First-principles data

When an I-on-Te substitution (site 1 of 3) in rhombohedral Pb3SnSeTe3 [R3m, #160] (1 in 12) is calculated with r²SCAN, the a is 4.559 Å, the c-axis lattice parameter is 44.20 Å, the average distance from the dopant site to its 6 nearest neighbors is 3.399 Å and the relative variation of the volume per atom is 0.953 %.
When Pt substituting for Ni (site 1 of 2) in Ni2Si [Pnma] (1 in 16) is calculated with r²SCAN, the a is 5.046 Å, the unit-cell edge length b is 3.719 Å, the c-axis lattice parameter is 7.014 Å, the average distance from the dopant site to its 13 nearest neighbors is 2.605 Å and the relative variation of the volume per atom is 2.809 %.